Computed values

Formula & Space group & Functional & min. Eg^dir (G0W0, r2SCAN start) [eV] & r2SCAN-based G0W0 direct–fundamental gap difference [eV] \\
\hline
zinc beryllium rhenium nitride ZnBe3ReN5 & Cc & G0W0 from r²SCAN & 2.86 & 0.07 \\